Simulation summary

- In2Ga5N7 (R3m): PBEsol (remark: doubtful: the gap is so narrow that the bands may be inverted) m<sub>h</sub>* (harmonic average over directions) 0.258 m_0